First-principles data

a-SiO$_2$ (4.1 OH/nm²), reaction HCOOH → O2CH* + H* (by O-H scission, opening one of the surface's Si-O bonds), lateral cell area 1.45 nm², under 10 Pa of gas
functional: transition-state theory on rev-vdW-DF2//r²SCAN+rVV10
remark: this method missed its lab check on sticking probabilities; a lower path may exist; one patch of a glass that a learned potential made; the slab has a lower form; with estimated vibrations
log10 of the rate constant of the reaction from the adsorbed state in s⁻¹ (250 °C): 1.1